Formula & Space group & System & Method & Remark & ²⁹Si a$_{iso}$ [MHz] & ²⁹Si dipolar hyperfine coupling T (A∥ = a$_{iso}$ + 2T) [MHz] \\
\hline
diamond cubic Si & Fd-3m & N on Si's site next to Sn on Si's site, charge 0, spin 1/2, about C3v symmetry, nucleus: Si with 4 Si at 2.34 to 2.36 Å, 3.94 Å from the atom with the most spin, mean of 3 alike & DD-PBE0 on HSE06 geometries & the isotropic part lacks core polarization & -18.1 & -2.18 \\